{"compound": "SiCl2SiCl3 adsorbed on the silicon-terminated (112) face of tetragonal WSi2 already covered with 4.8 nitrogen atoms per square nanometer", "system": "cell cross-section 1.24 nm^2", "method": "rev-vdW-DF2", "remark": "the surface itself rearranges; the layer rearranges into a lower form than its reference", "shortest bond from adsorbate Si to surface Si [Å]": 2.36, "length of the longest Cl-Si bond within the adsorbed species [Å]": 2.08, "d_Si–Si of the adsorbed species [Å]": 2.36}
{"compound": "SiH3* on NbSi2(10-12) (Si-terminated) with 16.3 F per nm² pre-adsorbed", "system": "cell cross-section 1.53 nm^2", "method": "rev-vdW-DF2", "remark": "the surface itself rearranges; the layer rearranges into a higher form than its reference, and a lower one may exist; the layer has a lower arrangement that the search missed; may include a further rebuilding of the surface", "shortest bond from adsorbate Si to surface Si [Å]": 2.42, "length of the longest Si-H bond within the adsorbed species [Å]": 1.49}
{"compound": "SiBrI/ZrSi2(021) (c < a < b setting, Si-terminated)", "method": "rev-vdW-DF2", "shortest bond from adsorbate Si to surface Si [Å]": 2.39, "shortest Si–Zr bond length between adsorbate and surface [Å]": 3.29, "Br–Si bond length in the adsorbate [Å]": 2.28, "Si–I bond length in the adsorbate [Å]": 2.55}
{"compound": "cyclo[C(CH3)(SiI)CHCHCHCH] adsorbed on Sc/Si-terminated ScSi(010) (axes c < a < b)", "method": "rev-vdW-DF2", "remark": "some starts fell apart, so it may be short-lived", "shortest bond from adsorbate Si to surface Si [Å]": 2.57, "shortest Si–Sc bond length between adsorbate and surface [Å]": 2.58, "shortest I–Sc bond length between adsorbate and surface [Å]": 2.90, "shortest C–Sc bond length between adsorbate and surface [Å]": 2.15, "shortest H–Sc bond length between adsorbate and surface [Å]": 1.97, "r_max(C–C), adsorbate-internal bonds [Å]": 1.55}
{"compound": "SiH3SiH2 adsorbed on Ir(211) with an Si precoverage of 3.7 nm⁻²", "system": "cell cross-section 1.09 nm^2", "method": "rev-vdW-DF2", "remark": "a pose with a barely broken bond is lower; an adsorbed state may be short-lived", "shortest bond from adsorbate Si to surface Si [Å]": 2.35, "length of the longest Si-H bond within the adsorbed species [Å]": 1.50, "d_Si–Si of the adsorbed species [Å]": 2.35}